{"compound": "4H-SiC", "space_group": "P63mc", "system": "C on Si's site next to N on C's site, 4H polytype, charge +1, Cs symmetry", "method": "RPBE at r²SCAN's lattice", "⟨d(C–C)⟩ over 3 C neighbors of the defect C [Å]": 1.531, "⟨d(N–Si)⟩ over 3 Si neighbors of the defect N [Å]": 1.788}